Simulation summary

crystal & space group & case & theory & remark & result \\
\hline
BaAu2As2 & C2/m & - & r2SCAN & - & size of the Au NMR quadrupolar coupling CQ 104 MHz; highest Au NQR frequency 53.2 MHz \\
Cs₅N₂I₄ & P2/m, No. 10 & - & r2SCAN+rVV10 & - & formation energy -1.36 eV/atom \\
CaHf₂Ir₃ & P4/mmm, No. 123 & - & r2SCAN & metallic, and in good metals electrons carry most of the heat & Pugh's ratio B/G 2.64; vl 3.81 km/s; transverse speed of sound 1.91 km/s; mean sound velocity vm 2.15 km/s; Debye temp. 242 K; minimal lattice thermal conductivity (k_min) 0.61 W/m·K \\
alpha-Y₂TiO₅ & - & Yᵢ defect, at the allowed chemical potentials that minimize its formation energy & r2SCAN with HSE06 band edges & further charges may be stable & charge-state +1 formation energy (EF at the VB maximum) -0.44 eV \\
NbVPt₂ & Cmmm, No. 65 & - & r2SCAN & - & principal EFG component Vzz at the Pt site -9.60 ×10²¹ V/m²; asymmetry parameter η of the Pt EFG tensor 0.55 \\
TaNi₃Se₄ & P4̄3m, No. 215 & - & r2SCAN & - & principal EFG component Vzz at the Ni site 2.64 ×10²¹ V/m²; size of the Ni NMR quadrupolar coupling CQ 10.3 MHz; highest Ni NQR frequency 5.16 MHz \\
Be (0001)–LiCl (001) interface & - & - & r2SCAN+rVV10 & - & metal–substrate distance 3.47 Å \\
NiAuAl₂ & P4/mmm, No. 123 & - & r2SCAN & - & size of the Au NMR quadrupolar coupling CQ 5.08 MHz; highest Au NQR frequency 2.54 MHz \\
CaLaAuSi3 & Fmmm & - & r2SCAN & - & principal EFG component Vzz at the Au site 18.0 ×10²¹ V/m²; asymmetry parameter η of the Au EFG tensor 0.32; size of the Au NMR quadrupolar coupling CQ 239 MHz; highest Au NQR frequency 121 MHz \\
PbTmInCl6 & P-31c & - & HSE06 & 4f levels left out & computed electronic band gap Eg with SOC included 3.61 eV; computed smallest same-k valence-to-conduction gap with SOC 3.67 eV \\
bixbyite In₂O₃ & - & Asᵢ defect, at the allowed chemical potentials that minimize its formation energy & r2SCAN with HSE06 band edges & - & defect formation enthalpy with the Fermi energy at midgap 0.73 eV \\
Ti₄Ir₂O & Fd3̄m, No. 227 & - & r2SCAN & In frozen waves, with the same functional but other settings, in which its weak moments weren't kept, the mode nearest to the one at 19 cm⁻¹ lies at 31, so that frequency is doubtful & lowest mode gamma of vibrations at 50 cm-1 or higher 0.91 \\
Zr3NiIr2GaAl2 & Amm2 & - & r2SCAN & - & size of the Ir NMR quadrupolar coupling CQ 848 MHz; highest Ir NQR frequency 426 MHz \\
ScIr₂B₂ & I4/mmm, No. 139 & - & r2SCAN & - & principal EFG component Vzz at the Ir site 25.9 ×10²¹ V/m²; asymmetry parameter η of the Ir EFG tensor 0.00 \\
MgHf₂Al₃ & P6₃/mmc, No. 194 & - & r2SCAN & - & size of the Hf NMR quadrupolar coupling CQ 354 MHz; highest Hf NQR frequency 75.9 MHz; principal EFG component Vzz at the Al site -0.64 ×10²¹ V/m²; asymmetry parameter η of the Al EFG tensor 0.88; size of the Al NMR quadrupolar coupling CQ 2.27 MHz; highest Al NQR frequency 0.612 MHz \\
zinc-blende GeSi & F-43m & Au on Ge's site & HSE06 & - & 0–0 transition energy for electron capture starting from charge state 0 0.64 eV; Franck-Condon shift dFC for capture of an electron by a center of charge 0 0.19 eV; mean phonon energy ħω for electron capture at q = 0 32 meV; luminescence band maximum for radiative capture of an electron by the defect with charge 0 0.45 eV; luminescence band width at room temperature for capture of an electron by the defect with charge 0 0.25 eV \\
CaIrGe & Pnma, No. 62 & Mössbauer hyperfine parameters of 193Ir & r2SCAN & - & iridium quadrupole splitting Δ -1.00 mm/s; principal EFG component Vzz at the Ir site -5.89 ×10²¹ V/m²; asymmetry parameter η of the Ir EFG tensor 0.82 \\
amorphous SnO (atomic ratio Sn:O = 33.3:66.7) & - & Ni_Sn defect & HSE06 & this method failed its lab check; a learned potential made the glass & standard deviation over sites of the -1/-2 transition level above the valence band edge 0.37 eV \\
Hf₄IrAu & P4/mmm, No. 123 & - & r2SCAN & - & principal EFG component Vzz at the Ir site -11.3 ×10²¹ V/m²; asymmetry parameter η of the Ir EFG tensor 0.00; size of the Ir NMR quadrupolar coupling CQ 222 MHz; highest Ir NQR frequency 111 MHz; principal EFG component Vzz at the Au site -20.5 ×10²¹ V/m²; asymmetry parameter η of the Au EFG tensor 0.00 \\
ordered Cd₀.₂₅Zn₀.₇₅Te & P4̄3m, No. 215 & V_Zn defect & HSE06 & - & transition level (+2/0) above Ev 0.03 eV; transition level (+2/0) below Ec 2.01 eV; acceptor ionization energy (0/-1) 0.30 eV; acceptor level (0/-1) below Ec 1.74 eV \\
rhombohedral BaTiO₃ (112̄0)/hexagonal CuScO₂ (112̄2) interface & - & - & r2SCAN+rVV10 & - & potential step due to the interface dipole -0.95 eV \\
FePd3Pt4 & I4/mmm & - & r2SCAN & - & principal EFG component Vzz at the Pt site -2.19 ×10²¹ V/m²; asymmetry parameter η of the Pt EFG tensor 0.91 \\
Mg₂CrWO₆ & P1, No. 1 & - & r2SCAN+U & - & per-axis rms displacement of Mg atoms from equilibrium at 298 K 0.071 Å; per-axis rms displacement of Cr atoms from equilibrium at 298 K 0.054 Å; per-axis rms displacement of W atoms from equilibrium at 298 K 0.051 Å; per-axis rms displacement of O atoms from equilibrium at 298 K 0.069 Å \\
K₂AgIrBr₆ & R3̄, No. 148 & - & r2SCAN+rVV10 & - & principal EFG component Vzz at the Ir site -2.19 ×10²¹ V/m²; asymmetry parameter η of the Ir EFG tensor 0.00; size of the Ir NMR quadrupolar coupling CQ 43.3 MHz; highest Ir NQR frequency 21.6 MHz \\
Bi₂Si₂O₇ & C2/m, No. 12 & Sn_Bi defect, at the allowed chemical potentials that minimize its formation energy & r2SCAN with HSE06 band edges & - & defect formation enthalpy with the Fermi energy at midgap 0.09 eV \\
Cu₂SnTe₃ & Imm2, No. 44 & - & r2SCAN+rVV10 & - & per-axis rms displacement of Cu atoms from equilibrium at 298 K 0.132 Å; per-axis rms displacement of Sn atoms from equilibrium at 298 K 0.113 Å; per-axis rms displacement of Te atoms from equilibrium at 298 K 0.111 Å \\
C₃₃H₂₀ & I4̄, No. 82 & - & r2SCAN+rVV10 & - & average QTAIM charge of C -0.04 e; average QTAIM charge of H 0.07 e \\
K₂LaNpS₄ & P2/m, No. 10 & - & r2SCAN+rVV10 & - & computed electronic band gap Eg with SOC included 0.75 eV \\
TaIr₂Cu & I4/mmm, No. 139 & - & r2SCAN & - & size of the Ir NMR quadrupolar coupling CQ 320 MHz; highest Ir NQR frequency 160 MHz \\
Li₂TiOsO₆ & R3, No. 146 & - & r2SCAN & - & size of the Os NMR quadrupolar coupling CQ 197 MHz; highest Os NQR frequency 99.9 MHz \\
RbZn₂(HPO₄)(PO₄) & P1̄, No. 2 & V_H defect & r2SCAN with HSE06 band edges & - & no. of unpaired electrons for defect charge +1 0.00; no. of unpaired electrons for defect charge 0 1; no. of unpaired electrons for defect charge -1 0.00 \\
Pt2Cu5Au2 & C2/m & - & r2SCAN & - & principal EFG component Vzz at the Pt site -10.3 ×10²¹ V/m²; asymmetry parameter η of the Pt EFG tensor 0.17; principal EFG component Vzz at the Au site 5.91 ×10²¹ V/m²; asymmetry parameter η of the Au EFG tensor 0.41; size of the Au NMR quadrupolar coupling CQ 78.1 MHz; highest Au NQR frequency 40.2 MHz \\